{"formula": "Ba2MnO8P2(001) surface", "sg": "P21/c", "case": "terminated by O over Ba and PO2, from the bulk band edges", "xc": "r2SCAN+U", "electron affinity [eV]": 0.3}
{"formula": "LVOP (LiVO(PO4))", "sg": "Pnma", "case": "(001) surface plane, terminated by half a plane of O over V, O, P, Li2O4, P, O, V and 4 O, from the bulk band edges", "xc": "HSE06", "electron affinity [eV]": 3.4}
{"formula": "lanthanum silver oxide (LaAgO2)", "sg": "P63/mmc", "case": "(10-10) surface plane, terminated by AgO2 over 2 La, from the bulk band edges", "xc": "HSE06", "electron affinity [eV]": 1.9}
{"formula": "manganese(II) selenite (MnSeO3)", "sg": "P21/c", "case": "(001) surface plane, terminated by O over Se, from the bulk band edges", "xc": "HSE06", "electron affinity [eV]": 1.8}
{"formula": "magnesium wolframate (MgWO4)", "sg": "P2/c", "case": "(001) surface plane, terminated by O over O and MgW, from the bulk band edges", "xc": "HSE06", "electron affinity [eV]": 4.3}
{"formula": "silver tetrathioarsenate (Ag3AsS4)", "sg": "P-43n", "case": "(100) surface plane, terminated by half a plane of Ag over 2 S, from the bulk band edges", "xc": "HSE06", "electron affinity [eV]": 4.5}
{"formula": "magnesium indium gallium telluride (MgInGaTe4)", "sg": "I-4", "case": "(110) surface plane, terminated by half a plane of MgGa over Te, from the bulk band edges", "xc": "HSE06", "electron affinity [eV]": 3.7}
{"formula": "AlNb4Se4Te4(100) surface", "sg": "F-43m", "case": "terminated by Te2Se over Se, from the bulk band edges", "xc": "HSE06", "electron affinity [eV]": 4.7}
{"formula": "kyanite (Al2O5Si)", "case": "(010) surface plane, terminated by Al2O4 over AlSi2O4, from the bulk band edges", "xc": "HSE06", "electron affinity [eV]": 0.6}
{"formula": "sodium copper arsenide (Na2CuAs)", "sg": "Cmcm", "case": "(310) surface plane, terminated by As over Na, from the bulk band edges", "xc": "r²SCAN", "electron affinity [eV]": 2.7}
{"formula": "AgP2", "sg": "P21/c", "case": "(001) surface, ending in P over Ag, from the bulk band edges", "xc": "HSE06", "electron affinity [eV]": 3.8}
{"formula": "Cd2SnSiP4", "sg": "I-4", "case": "(110) surface, ending in CdSiP2 over P, from the bulk band edges", "xc": "HSE06", "electron affinity [eV]": 3.9}
{"formula": "hafnium nickel antimonide (Hf3Ni4Sb4)", "sg": "I-42m", "case": "(101) surface plane, terminated by Sb over Ni, from the bulk band edges", "xc": "HSE06", "electron affinity [eV]": 4.0}
{"formula": "BCu2InSe4(101) surface", "sg": "I-4", "case": "terminated by Cu over Se, from the bulk band edges", "xc": "HSE06", "electron affinity [eV]": 3.9}
{"formula": "Ba2GeSe4(10-1) surface", "sg": "P21/m", "case": "terminated by Ba over Se, from the bulk band edges", "xc": "r2SCAN+rVV10", "electron affinity [eV]": 2.5}
{"formula": "Na3Y(CO3)3", "sg": "Ama2", "case": "(010) surface, ending in 2 O over 2 O and 2 O, from the bulk band edges", "xc": "HSE06", "electron affinity [eV]": 1.2}